First-principles data

With r2SCAN+rVV10, we obtain for Rb2PdI2Br4 [I4/mmm] an electron DOS mass of 0.406 m₀, an electron effective mass in the lightest direction of 0.058 m₀, a m*$_{e}$ along the heaviest axis of 1.244 m₀, a splitting between the lowest and next conduction bands at the conduction band minimum of 0.88 eV, a density of states effective mass of holes m$_{dh}$ of 4.084 m₀ and a hole effective mass in the lightest direction of 0.981 m₀. Calculations on PbS$_{4}$Sr$_{3}$ [I4/mmm] with r2SCAN meta-GGA yield an electron DOS mass of 0.63 m₀, an electron effective mass in the lightest direction of 0.19 m₀, a m*$_{e}$ along the heaviest axis of 2.10 m₀, a splitting between the lowest and next conduction bands at the conduction band minimum of 0.28 eV, a density of states effective mass of holes m$_{dh}$ of 0.93 m₀ and a hole effective mass in the lightest direction of 0.20 m₀.